Within scalar-relativistic CCSD(T), a free pair of neutral palladium and bismuth atoms (lowest electronic state found, relative to the separate atoms) (remark: not checked against measurements; lacks spin-orbit coupling, which matters here) is found to have an interaction energy at a separation of 2 Å of 1.448 eV, an interaction energy at a separation of 2.2 Å of -0.618 eV and an interaction energy at a separation of 2.4 Å of -1.380 eV.

Within HISS, a substitutional Pt impurity (Pt_Si) in diamond cubic elemental silicon [Fd-3m] (net spin 0 μB at charge 0 and 1 μB at charge -1) (remark: the spin is unsure; such values missed their lab check) is found to have a photon energy of vertical emission on electron capture at charge 0, if radiative of 0.23 eV, a vertical absorption energy for exciting an electron from the defect at charge -1 to the conduction band of 0.53 eV, a vertical emission energy for radiative capture of a hole by the defect in charge state -1 of 0.89 eV and an optical ionization energy (vertical) for hole detrapping from charge 0 of 1.19 eV.

Within ωB97M-V//r²SCAN+rVV10, the reaction H* + H* → H2(g) (recombinative desorption) at the two atoms of one dimer (Si-H and C-H) on (2×1) phase of H-covered Si(001) (2.36 nm² cell) (remark: not checked against measurements) is found to have a reaction energy ΔEr to the isolated products of 2.45 eV, a reaction energy to the adsorbed products, before desorption of 2.39 eV and an energy needed to release the adsorbed product into the gas phase of 0.05 eV.

Si–N bond cleavage by aqueous OH⁻ in the silicon nitride cluster model Si(OH)3-NH2 (3 further explicit waters, etchant at 1 mol/L, associative path) was studied in PBE0-D3(BJ)/SMD//B3LYP-D4 (remark: this method missed its lab check; ωB97M-V's Si-N barriers are far below those from measured etch rates), where its Gibbs free energy of activation ΔG‡ at 25 °C for the greatest climb from the reactants or any previously reached minimum equals 52.6 kJ/mol and its log10(k_Eyring/s⁻¹) per bond at 25 °C with 1 mol/L etchant equals 3.6.

A Zn atom (bonded to 4 O; 3.30 Å from the defect) at interstitial H (charge -1; as a hydroxyl; nearest metals Zn at 2.4 Å, Zn at 2.5 Å, Zn at 2.6 Å, Zn at 2.6 Å and Zn at 2.7 Å) in amorphous In-Zn oxide (In:Zn = 1:3) was studied in DFT-r2SCAN (remark: not checked against measurements; a learned potential made the glass; it may ionize in a larger cell; metals trap two of the electrons, and in HSE06 such forms are almost never as stable as charge +1; without the cell's charged background, about 0.2 eV higher per unit of positive charge; with the core hole its sign may differ), where its Zn 1s BE shift (initial state only) vs. mean Zn BE of the defect-free film equals 0.15 eV and its initial-state zinc 1s core-electron binding energy minus that of the same atom without the defect equals -0.02 eV.

Within HSE06 + transition-state theory with a kT/h prefactor, a-HfO2/a-In2O3 interface with a nearby oxygen vacancy (5.4 Å into the amorphous HfO2 from interface 1, total charge +2, reaction: H in the O vacancy + H on a nearby anion → the vacancy + H2) (remark: one path at one site in one model; an end point may not be fully relaxed; may include a change elsewhere in the stack; more than one step, with one saddle converged; not checked against measurements) is found to have a log10 of the ZPE-corrected forward rate constant in s⁻¹ at 125 °C of -0.5, a log10 of the ZPE-corrected forward rate constant in s⁻¹ at 400 °C of 5.2, a log10 kr (s⁻¹, ZPE-corrected, T = 125 °C) of 8.0 and a log10 kr (s⁻¹, ZPE-corrected, T = 400 °C) of 10.2.

substitutional N on the O site in amorphous In-Zn-O (In:Zn = 2:1) (charge 0, with N bonded to In at 2.07 Å, In at 2.13 Å, In at 2.16 Å) was studied in DFT-r2SCAN (remark: a learned potential made the glass), where its QTAIM charge of that N atom equals -1.13 e.

ruthenium monosilicide [Pm-3m] (in tension along [100], other stresses relaxed) was studied in DFT-r2SCAN, where its relative change in volume ΔV/V0 under 1% tensile strain equals 0.6 %, its relative change in volume ΔV/V0 under 2.5% tensile strain equals 1.4 %, its relative change in volume ΔV/V0 under 5% tensile strain equals 2.9 % and its relative change in volume ΔV/V0 under 7.5% tensile strain equals 4.1 %.

Within ωB97M-V//ωB97X-D3(BJ), the gas-phase DEA channel Si(GeH3)F3 + e⁻ → SiF3⁻ + GeH3 (remark: not checked against measurements) is found to have a thermochemical threshold at 0 K of 0.87 eV.

The reaction O-[C5H13O2Si]* + Hf(NMe2)4 → O-Hf(NMe2)3* + [C5H13O2Si]NMe2* (Hf(NMe2)4 = tetrakis(dimethylamido)hafnium) at a full inhibitor layer of trimethoxy(propyl)silane (bound by Si(nPr)(OMe)3 + H* → SiC5H13O2* + CH4O; 2.0 per nm²), less one molecule per cell, on amorphous TiO2 surface bearing 4.1 OH groups per nm² (1.46 nm² cell, gas at 10 Pa) was studied in transition-state theory on HSE06-D3(BJ)//r²SCAN+rVV10 (remark: not checked against measurements; an unconfirmed saddle; one patch of a glass that a learned potential made; other bonds change too; the product can fall back, so it assumes a further step that takes 1 s; with estimated vibrations), where its log10 of the net rate per site in s⁻¹ at 150 °C, ignoring competing reactions equals -12.5, its log10 of the net rate per site in s⁻¹ at 250 °C, ignoring competing reactions equals -13.0 and its log10 of the net rate per site in s⁻¹ at 350 °C, ignoring competing reactions equals -13.9.

Within PBE0-D3(BJ), gaseous PtF2 (remark: spin-orbit coupling is treated only roughly) is found to have a distance from the central Pt to the ligand F atom of 1.821 Å, an IAO partial charge of the central Pt atom of 0.96 e and a Bader partial charge on the Pt centre of 1.06 e.

a 5-atom Co cluster on α-cristobalite SiO2(101) at 4.9 F nm⁻² (lowest form found, unreacted with the surface) was studied in r²SCAN+rVV10 (remark: this method missed its lab check; rests on an intact structure that is metastable against reacting with the surface; the reference is hcp Co, though this method puts fcc lower), where its excess energy per atom relative to the bulk metal equals 2.51 eV.